Calculated properties

formula	case	method	remark	base-10 logarithm of the per-site net rate in s⁻¹ at 150 °C, assuming no competing reactions	base-10 logarithm of the per-site net rate in s⁻¹ at 250 °C, assuming no competing reactions	base-10 logarithm of the per-site net rate in s⁻¹ at 350 °C, assuming no competing reactions
OH-terminated amorphous SiO2 (4.1 OH nm⁻²)	reaction [C8H10O2Si]H* + RuO4 → [C8H10O2Si]ORuO2(OH)* at a full inhibitor layer of trimethoxy(phenyl)silane (bound by SiPh(OMe)3 + H* → SiC8H11O2* + CH4O; 2.1 per nm²), less one molecule per cell,, supercell area 1.45 nm², p_gas = 10 Pa	transition-state theory on rev-vdW-DF2//r2SCAN+rVV10	not checked against measurements; a lower path may exist; one patch of a glass that a learned potential made; the reference layer relaxed to a lower form; the slab has a lower form; with estimated vibrations	-6.0	-4.8	-4.0